Calculated properties

Q: What does DFT-r2SCAN give for C1 Cs1 F3 O1 [P21/c, #14]?
A: The frequency of the most intense IR-active phonon is 1571 1/cm, the band strength A of the most intense IR absorption is 793 km/mol, the infrared intensity sum is 2757 km/mol and the highest polar longitudinal optical phonon frequency is 1630 1/cm.

Q: What does DFT-r2SCAN give for Eu1 K1 Mo2 O8 [P-1, #2]?
A: The phonon free energy at 50 K is 66 meV/atom, the phonon free energy at 100 K is 64 meV/atom, the phonon free energy at 200 K is 52 meV/atom, the phonon free energy at 298 K is 32 meV/atom, the phonon free energy at 600 K is -65 meV/atom and the phonon free energy at 1000 K is -248 meV/atom.

Q: What does r2SCAN+U give for Co1 O6 Si2 Zn1 [C2/c, #15] (600 K)?
A: The a-axis lattice thermal conductivity is 2.5 W m-1 K-1, the LTC along the b-axis is 2.5 W m-1 K-1 and the lattice part of the thermal conductivity along c is 4.6 W m-1 K-1.

Q: What does r2SCAN+rVV10 give for Al2 Mg1 Se1 Te3 [P1, #1] (600 K)?
A: The cubic force at classical thermal amplitudes (% of harmonic) is 26, the Γ_4ph as a percentage of Γ_total for heat-carrying phonons is 15 and the off-diagonal contribution to lattice thermal conductivity in percent is 3.

Task: estimate the r2SCAN with spin–orbit coupling result for holes in RuBr3 [Pmmn] (remark: The undoped crystal's own electrons and holes change the coefficient by 10 μV/K or more up to 10²⁰ per cm³ at 300 K, up to 10²¹ at 600 K and up to 10²¹ at 900 K, and the second set's often at heavier doping and lower temperature too. Those values, of which some even have their sign reversed, hang on the gap, and on giving electrons and holes the same relaxation time. r2SCAN usually makes a gap too narrow. HSE06 gives these bands a gap of 1.11 eV; The holes are so heavy that they may hop rather than move in bands, which the calculation assumes).
Answer: Seebeck coefficient α for a doping density of 1e+18/cm³ at 900 K -93 μV/K, Seebeck coefficient α for a doping density of 1e+19/cm³ at 900 K -92 μV/K, Seebeck coefficient α for a doping density of 1e+20/cm³ at 900 K -83 μV/K and Seebeck coefficient α for a doping density of 1e+21/cm³ at 900 K 31 μV/K

Q: What does HSE06 with spin–orbit coupling give for p-type carriers in N2 W1 Zn1 [P63mc, #186]?
A: The Seebeck coefficient α for a doping density of 1e+18/cm³ at 900 K is -74 μV/K, the Seebeck coefficient α for a doping density of 1e+19/cm³ at 900 K is 82 μV/K and the Seebeck coefficient α for a doping density of 1e+20/cm³ at 900 K is 160 μV/K.

Task: estimate the DFT-r2SCAN result for Ag1 Al2 Cu1 O4 [P-6m2, #187].
Answer: per-axis rms displacement of Ag atoms from equilibrium at 298 K 0.074 Å, per-axis rms displacement of Cu atoms from equilibrium at 298 K 0.088 Å, per-axis rms displacement of Al atoms from equilibrium at 298 K 0.060 Å and per-axis rms displacement of O atoms from equilibrium at 298 K 0.064 Å

Q: What does r2SCAN+U+rVV10 give for Br2 Cl5 Mn2 Rb3 [I4/mmm, #139] (300 K)?
A: The intragranular κ_lat along the a axis (grain size 100 nm) is 1.0 W m-1 K-1, the intragrain lattice thermal conductivity along b for a grain size of 100 nm is 1.0 W m-1 K-1 and the c-axis κph within one 100 nm crystallite is 0.42 W m-1 K-1.